vacant O site near the boundary between non-crystalline Al2O3 and non-crystalline InGaZn4O7 (distance to interface 1 = 3.0 Å, in a-Al2O3, Al coordination number 3) was studied in hybrid DFT (HSE06) (remark: one site in one model; the defect moves or rebonds away from this site), where its net spin moment (charge state +2) equals 0.00 μB and its shortest distance across the vacancy, Al-Al (charge state +2) equals 3.41 Å.

Within hybrid DFT (HSE06), a Si dangling bond (backed by two Si and one O) with P in place of the Si near the interface of HfO2 on Si(001) (distance from interface 1 0.5 Å, within Si, upper (001) face adjoining HfO2) (remark: one site in one model) is found to have a net spin moment (charge state -2) of 0.00 μB, a length of the P atom's shortest bond, to Si (charge state -2) of 2.202 Å and an intrinsic atomic orbital (IAO) charge of the P atom (charge state -2) of -0.53 e.

Within hybrid DFT (HSE06), substitutional defect Sn_Se in an unsupported 1T-PtSe2 sheet one monolayer thick (remark: such sites, shapes and spins missed their lab check) is found to have a net spin moment (charge +2) of 0.0 μB, a distance from the Sn atom to its nearest neighbour, Pt (charge +2) of 2.88 Å, a Bader charge of the Sn atom (charge +2) of 0.89 e, a net spin moment (charge +1) of 1 μB, a distance from the Sn atom to its nearest neighbour, Pt (charge +1) of 2.76 Å and a Bader charge of the Sn atom (charge +1) of 0.84 e.

Within hybrid DFT (HSE06), Cl-decorated O vacancy near the interface of amorphous HfO2 on amorphous In2O3 (within non-crystalline HfO2, 1.0 Å from interface no. 1) (remark: one site in one model) is found to have a net spin moment (charge state +1) of 0.00 μB, a length of the Cl atom's shortest bond, to In (charge state +1) of 2.566 Å and an intrinsic atomic orbital (IAO) charge of the Cl atom (charge state +1) of -0.22 e.

near-interfacial O_i defect in an a-SiO2/a-InGaZnO4 stack (1.7 Å into the amorphous InGaZnO4 from interface 2, bonded to 1 O at charge +2, bonded to 1 Ga + 1 In + 1 Zn at charge -2) was studied in hybrid DFT (HSE06) (remark: one site in one model), where its net spin moment (charge state +1) equals 1 μB, its length of the O atom's shortest bond, to O (charge state +1) equals 1.31 Å, its intrinsic atomic orbital (IAO) charge of the O atom (charge state +1) equals -0.25 e and its largest Hirshfeld spin of one atom, on O (charge state +1) equals 0.47 μB.

Within hybrid DFT (HSE06), a Si dangling bond (backed by two Si and one O) with added Cl near the interface of HfO2/SiO2 on Si(001) (0.6 Å into the Si from interface 1, the upper (001) face of Si against SiO2) (remark: one site in one model) is found to have a net spin moment (charge state 0) of 0.00 μB, a length of the Cl atom's shortest bond, to Si (charge state 0) of 2.077 Å and an intrinsic atomic orbital (IAO) charge of the Cl atom (charge state 0) of -0.28 e.

Within r2SCAN+rVV10, one helium atom on suspended defect-free graphene (at the saddle point for passage through the sheet) is found to have a net spin moment of 0.00 μB.

a near-interfacial V_Si center in a Si4O5N2-on-Si(001) stack (0.6 Å into the Si from interface 2, at a site bonded to 2 O + 2 Si) was studied in hybrid DFT (HSE06) (remark: one site in one model; the defect moves or rebonds away from this site), where its net spin moment (charge state -2) equals 0.00 μB and its shortest distance across the vacancy, O-Si (charge state -2) equals 1.64 Å.

V_Si near the SiO2/Si0.75Ge0.25(001) interface (Si0.75Ge0.25 pseudomorphic to Si) (4.8 Å from interface 2 on the Si0.75Ge0.25 side, at a site with 1 Ge and 3 Si nearest neighbours) was studied in hybrid DFT (HSE06) (remark: one site in one model), where its net spin moment (charge state -2) equals 0.00 μB and its shortest distance across the vacancy, Si-Ge (charge state -2) equals 3.16 Å.

Ti on Mo's site beside O on S's site in free-standing monolayer 2H-MoS2 was studied in hybrid DFT (HSE06) (remark: such sites, shapes and spins missed their lab check), where its net spin moment (charge +1) equals 1 μB, its distance from the Ti atom to its nearest neighbour, O (charge +1) equals 1.93 Å, its Bader charge of the Ti atom (charge +1) equals 1.83 e, its distance from the O atom to its nearest neighbour, Ti (charge +1) equals 1.93 Å, its Bader charge of the O atom (charge +1) equals -1.13 e and its distance from the Ti atom to its nearest neighbour, O (charge 0) equals 1.95 Å.

a vacancy of Mo in free-standing monolayer MoSSe (Janus 2H) was studied in hybrid DFT (HSE06) (remark: such sites, shapes and spins missed their lab check), where its net spin moment (charge 0) equals 0.0 μB and its net spin moment (charge -1) equals 1 μB.

Within DFT (r2SCAN), an extra Mo atom in amorphous SiOₓ with x = 1.5 (charge +2, mean over cells' lowest sites) (remark: the glass is a bond-switching model) is found to have a net spin moment of 2 μB.

a vacancy of Sb beside a vacancy of Sb in free-standing monolayer antimonene (buckled honeycomb) was studied in hybrid DFT (HSE06) (remark: such sites, shapes and spins missed their lab check), where its net spin moment (charge 0) equals 0.0 μB and its net spin moment (charge -1) equals 1 μB.

O vacancy with 2 added F atoms near the amorphous HfO2/amorphous InGa3Zn2O8 interface (within non-crystalline HfO2, 0.1 Å from interface no. 2) was studied in hybrid DFT (HSE06) (remark: one site in one model), where its net spin moment (charge state +2) equals 0.00 μB.

Within hybrid DFT (HSE06), V_O + 2H near the interface of a-Al2O3 on bixbyite In2O3(001) (at a depth of 0.0 Å from interface 1 in bixbyite In2O3) (remark: one site in one model) is found to have a net spin moment (charge state 0) of 0.00 μB.

Within hybrid DFT (HSE06), P on S's site in free-standing monolayer 1T-PtS2 (remark: such sites, shapes and spins missed their lab check) is found to have a net spin moment (charge -1) of 0.0 μB, a distance from the P atom to its nearest neighbour, Pt (charge -1) of 2.37 Å and a Bader charge of the P atom (charge -1) of 0.28 e.

Within hybrid DFT (HSE06), As on Ga's site near the interface of Al2O3 on As-terminated In0.5Ga0.5As(001) (8.4 Å into the In0.5Ga0.5As from interface 2, the lower As-terminated (001) face of In0.5Ga0.5As against Al2O3, at a site bonded to 4 As) (remark: one site in one model) is found to have a net spin moment (charge state +1) of 1 μB, a length of the As atom's shortest bond, to As (charge state +1) of 2.535 Å, an intrinsic atomic orbital (IAO) charge of the As atom (charge state +1) of 0.25 e and a largest Hirshfeld spin of one atom, on As (charge state +1) of 0.15 μB.

a single Cl atom interacting with a free-standing graphene sheet with one C vacancy (as landed) was studied in rev-vdW-DF2 on r2SCAN+rVV10 geometries, where its net spin moment equals 0.00 μB.

vanadium on W's site in free-standing monolayer WS2 (2H) under 2% biaxial tension was studied in hybrid DFT (HSE06) (remark: such sites, shapes and spins missed their lab check), where its net spin moment (charge +1) equals 0.0 μB, its distance from the V atom to its nearest neighbour, S (charge +1) equals 2.36 Å, its net spin moment (charge 0) equals 1 μB, its distance from the V atom to its nearest neighbour, S (charge 0) equals 2.38 Å, its Bader charge of the V atom (charge 0) equals 1.46 e and its net spin moment (charge -1) equals 0.0 μB.

a single H atom on a pristine freestanding h-BN monolayer (at the saddle point for passage through the sheet) was studied in HSE06-D3(BJ) on r2SCAN+rVV10 geometries (remark: bonds of the sheet break open), where its net spin moment equals 1 μB and its calculated gap between the filled and empty levels at Γ (in a periodic sheet of 72 atoms) equals 3.26 eV.

Within hybrid DFT (HSE06), substitutional defect Ge_Sn in an unsupported 1T-SnSe2 sheet one monolayer thick (remark: such sites, shapes and spins missed their lab check) is found to have a net spin moment (charge +2) of 0.0 μB, a distance from the Ge atom to its nearest neighbour, Se (charge +2) of 2.35 Å, a Bader charge of the Ge atom (charge +2) of 1.07 e, a net spin moment (charge +1) of 1 μB, a distance from the Ge atom to its nearest neighbour, Se (charge +1) of 2.36 Å and a Bader charge of the Ge atom (charge +1) of 1.07 e.

Ta on W's site beside O on Se's site in free-standing monolayer 2H-WSe2 was studied in hybrid DFT (HSE06) (remark: such sites, shapes and spins missed their lab check), where its net spin moment (charge +1) equals 0.0 μB, its distance from the Ta atom to its nearest neighbour, O (charge +1) equals 2.00 Å, its Bader charge of the Ta atom (charge +1) equals 1.85 e, its distance from the O atom to its nearest neighbour, Ta (charge +1) equals 2.00 Å, its Bader charge of the O atom (charge +1) equals -1.20 e and its net spin moment (charge 0) equals 1 μB.

Within hybrid DFT (HSE06), a C dangling bond (backed by three Si) with added SH near the interface of SiO2 on the polar faces of 4H-SiC (0.9 Å deep in 4H-SiC, interface 2, C-face (000-1) 4H-SiC/SiO2) (remark: one site in one model) is found to have a net spin moment (charge state +2) of 0.00 μB.

Within hybrid DFT (HSE06), interstitial H near the interface of amorphous Al2O3 on amorphous InGa3Zn2O8 (1.5 Å into the amorphous InGa3Zn2O8 from interface 2, bonded to 1 O at charge +1, bonded to 1 Al + 1 Zn at charge -1) (remark: one site in one model) is found to have a net spin moment (charge state -1) of 0.00 μB, a length of the H atom's shortest bond, to Al (charge state -1) of 1.696 Å and an intrinsic atomic orbital (IAO) charge of the H atom (charge state -1) of -0.40 e.